Simulation summary

(110) V4Fe5Al surface (space group P4/mmm, no. 123), d_slab = 8.0 Å | r2SCAN+rVV10 (remark: doubtful) | work function 4.70 eV
Si2C (space group I41/amd) | r2SCAN | volume 13.1 Å³/atom
Ba3CrO5 (space group I4/mcm, no. 140), neutral barium-site vacancy (8-fold site), cell size N_atoms = 36 | PBE0 | calculated gap between filled and empty levels 1.911 eV | net spin moment of the cell 6 μB | largest spin moment on one atom 1.588 μB
Cu2Sb2S5, cadmium at the antimony position in a sheet, 1 of 8 replaced | r2SCAN (remark: doubtful: the cells may differ in a second way, such as a distortion that only some of them made, so their differences needn't come from the stated change) | density of states within about 0.4 eV of the Fermi level 0.512 states/eV per atom
Ni2CuAl (space group I-4m2, no. 119), cobalt at the nickel position (site 1 of 2), 1 of 16 replaced | OFR2 | density of states within about 0.4 eV of the Fermi level 0.749 states/eV per atom | spin polarisation near the Fermi level -11.05 % | net spin moment of the cell 1.646 μB | largest spin moment on one atom 1.119 μB
Ti3Sn (space group Pm-3m, no. 221), silicon at the titanium position, 1 of 24 replaced | r2SCAN+SOC | density of states within about 0.4 eV of the Fermi level 1.250 states/eV per atom
BaAg, (010) film, about 10 Å thick | BEEF-vdW | work function 2.77 eV
(100) CaCoNiGe2 surface (space group I-4m2, no. 119), d_slab = 7.9 Å | HSE06 | work function 4.20 eV
PbTi2O5 (space group Pmmn, no. 59) | SevenNet-l3i5 (machine-learned potential) (remark: without LO-TO splitting) | top optical phonon 849 cm-1
MgZr3Ti2 (space group P4/mmm, no. 123), indium at the magnesium position, 1 of 4 replaced | PBEsol | substitution energy -0.81 eV
La4H3F9 (space group Cm, no. 8) | HSE06 (remark: doubtful: the cell and its end members may not have kept one structure) | energy of mixing from LaF3 and LaH3 in the P63/mmc structure 32.04 meV/atom
Sr4SeSI4 (space group C2/m, no. 12) | vdW-DF-C09 | volume 36.5 Å³/atom
RhCo3 (space group Pm-3m, no. 221) | PBEsol | bulk modulus 226 GPa
Pt2Ni12Ge7 (space group P-6, no. 174), gallium at the germanium position (site 1 of 3), 1 of 14 replaced | PBEsol | density of states within about 0.4 eV of the Fermi level 0.572 states/eV per atom
Sr2AgGa3 (space group Fmmm) | r2SCAN | lattice constant a 8.659 Å | lattice constant b 9.080 Å | lattice constant c 15.68 Å
(100) Mg2Y2Cu surface (space group Ibam, no. 72), d_slab = 9.5 Å | PBEsol | surface energy 1.18 J/m2
chalcopyrite cadmium silicon phosphide | DD-r2SCANH | calculated widest gap near the Fermi level 2.103 eV | calculated gap between filled and empty levels 2.103 eV; vs measured: band gap 2.2 eV (chalcopyrite, 0 K)
Pb4Hf3TiO12 (space group Pm, no. 6), aluminum at the lead position (site 3 of 3), 1 of 8 replaced | PET-OMat-S (machine-learned potential) | substitution energy -0.85 eV
PtPdTe3Se (space group P3m1, no. 156) | MACE-MPA-0 (machine-learned potential) (remark: doubtful: it includes the strain energy of another functional's geometry) | energy of formation -0.37 eV/atom
Cs3AuO (space group P63/mmc) | HSE06 | energy of formation -0.72 eV/atom
Co6NiCu3 (space group P3m1) | vdW-DF | density of states within about 0.4 eV of the Fermi level 0.936 states/eV per atom | spin polarisation near the Fermi level -55.38 % | largest spin moment on one atom 1.579 μB
(11-20) NiAgCu2In2 surface (space group P3m1, no. 156), d_slab = 8.8 Å | HISS | work function 4.47 eV
Mg4CuIn (space group C2/c, no. 15) | MACE-MPA-0 (machine-learned potential) (remark: without LO-TO splitting) | top optical phonon 252 cm-1
(001) Pt2SnBi surface (space group Pmmn, no. 59), d_slab = 14.8 Å | r2SCAN (remark: doubtful) | density of states within about 0.2 eV of the Fermi level 0.431 states/eV per atom